compound; space group; theory; result
skutterudite IrSb₃; -; DFT-HSE06; calculated smallest direct gap 0.593 eV
ZrGe₂N₄; R3m; DFT-PBE; volume 11.6 Å³/atom